Computed values

We ran MACE-MPA-0 (machine-learned potential) on monoclinic Ge1 Li2 S3 (#9) and found that its E_form is -0.90 eV per atom.
We ran GGA-PBEsol on rhombohedral Cl6 Cs2 In1 K1 (#148) and found that its E_form is -1.74 eV per atom.